KNaTa2O6 (Fm-3m) was studied in r2SCAN, where its shear modulus equals 129 GPa and its E equals 322 GPa. Within r2SCAN, YMnAsO<sub>6</sub> (P312, No. 149) is found to have a shear modulus of 88 GPa and an E of 228 GPa. Within r2SCAN+U, Bi<sub>2</sub>MgCo<sub>2</sub>O<sub>8</sub> (C2/m, No. 12) is found to have a shear modulus of 42 GPa and an E of 113 GPa. Within r2SCAN, Sc<sub>3</sub>Al<sub>4</sub>Se (P4/mmm, No. 123) is found to have a shear modulus of 52 GPa and an E of 128 GPa. CaTi<sub>3</sub>N<sub>4</sub> (P6<sub>3</sub>/mmc, No. 194) was studied in r2SCAN, where its shear modulus equals 167 GPa and its E equals 406 GPa. Within r2SCAN, La<sub>2</sub>BiOF (I-4m2, No. 119) is found to have a shear modulus of 35 GPa and an E of 91 GPa. Within r2SCAN, ScZr<sub>3</sub> (Pm-3m, No. 221) is found to have a shear modulus of 35 GPa and an E of 91 GPa. BeGa2GeN4 (I-4) was studied in r2SCAN+rVV10, where its shear modulus equals 131 GPa and its E equals 325 GPa. Within r2SCAN, Ta<sub>4</sub>Be<sub>2</sub>C<sub>5</sub> (P-3m1, No. 164) is found to have a shear modulus of 232 GPa and an E of 556 GPa. Cs<sub>2</sub>In<sub>2</sub>TeS<sub>3</sub> (Cm, No. 8) was studied in r2SCAN+rVV10, where its shear modulus equals 6 GPa and its E equals 17 GPa. Within r2SCAN, Ti<sub>5</sub>MoB<sub>4</sub>C<sub>2</sub>N<sub>2</sub> (R-3m, No. 166) is found to have a shear modulus of 231 GPa and an E of 544 GPa. Tl<sub>2</sub>CdSiTe<sub>4</sub> (I-42m, No. 121) was studied in r2SCAN+rVV10, where its shear modulus equals 13 GPa and its E equals 34 GPa. Within r2SCAN, Mg<sub>2</sub>Hf(CN<sub>2</sub>)N<sub>2</sub> (P-3m1, No. 164) is found to have a shear modulus of 51 GPa and an E of 137 GPa. Within r2SCAN, Sc<sub>5</sub>HfIr<sub>12</sub>Al<sub>6</sub> (P-3m1, No. 164) is found to have a shear modulus of 74 GPa and an E of 200 GPa. Within r2SCAN+U, FeTi3Nb2O12 (Pmna) is found to have a shear modulus of 87 GPa and an E of 226 GPa. InBi (P4/mmm) was studied in PBEsol, where its shear modulus equals 11 GPa and its E equals 30 GPa. Ca<sub>3</sub>Mg<sub>6</sub>SnGeSi<sub>3</sub> (P6<sub>3</sub>, No. 173) was studied in r2SCAN, where its shear modulus equals 42 GPa and its E equals 99 GPa. LiMgPdAgSb<sub>2</sub> (Pmm2, No. 25) was studied in r2SCAN+rVV10, where its shear modulus equals 24 GPa and its E equals 66 GPa. Within r2SCAN+rVV10, NaSbTeO<sub>6</sub> (P312, No. 149) is found to have a shear modulus of 39 GPa and an E of 100 GPa. MnIrP8 (C2/c) was studied in PBEsol, where its shear modulus equals 112 GPa and its E equals 272 GPa. Within r2SCAN+U, LuCu<sub>6</sub>Ta<sub>7</sub>O<sub>22</sub> (P-1, No. 2) is found to have a shear modulus of 48 GPa and an E of 134 GPa. ScIr(BO<sub>3</sub>)<sub>2</sub> (R-3, No. 148) was studied in r2SCAN, where its shear modulus equals 87 GPa and its E equals 228 GPa. Within r2SCAN, K2SrV4O12 (P4/nbm) is found to have a shear modulus of 24 GPa and an E of 62 GPa. Nb<sub>3</sub>S<sub>4</sub> (P6<sub>3</sub>/m, No. 176) was studied in r2SCAN, where its shear modulus equals 53 GPa and its E equals 134 GPa. Within PBEsol, Si3C4P (P-43m) is found to have a shear modulus of 144 GPa and an E of 356 GPa. ZrSnO<sub>4</sub> (P2/c, No. 13) was studied in r2SCAN, where its shear modulus equals 79 GPa and its E equals 206 GPa. Within r2SCAN, AgSi<sub>2</sub>P<sub>3</sub> (Cmc2<sub>1</sub>, No. 36) is found to have a shear modulus of 45 GPa and an E of 115 GPa. Al2SiO5 (Cmc21) was studied in r2SCAN, where its shear modulus equals 41 GPa and its E equals 107 GPa. When Al2SiO5 (sillimanite, Pnma) is measured, the shear modulus is 91.5 GPa (single crystal, 298 K, isotropic average) and the Young's modulus is 236 GPa (single crystal, isotropic average). Pd<sub>5</sub>CuHg<sub>3</sub> (P6<sub>3</sub>/mcm, No. 193) was studied in r2SCAN, where its shear modulus equals 26 GPa and its E equals 74 GPa. Within r2SCAN+rVV10, MgCd<sub>5</sub>As<sub>4</sub> (Ibca, No. 73) is found to have a shear modulus of 22 GPa and an E of 58 GPa. Gd<sub>2</sub>MgBe<sub>2</sub>Si<sub>2</sub>O<sub>10</sub> (P2<sub>1</sub>/c, No. 14) was studied in r2SCAN, where its shear modulus equals 96 GPa and its E equals 240 GPa. Within r2SCAN, CoNi<sub>4</sub>Be<sub>8</sub> (I-42m, No. 121) is found to have a shear modulus of 86 GPa and an E of 220 GPa.